crystal  system  method  remark  shortest adsorbate–surface F–Hf distance [Å]  largest change in C–F bond distance upon adsorption [Å]
hexafluorobutadiene adsorbed on aminated monoclinic HfO2(001), with 3.8 bridging NH2 and 3.8 bridging OH per nm²  coverage 0.95 per nm², intact  r2SCAN+rVV10  the surface is metastable, as it has a lower form; at best metastable, as a reacted form is lower in r2SCAN+rVV10  2.80  0.019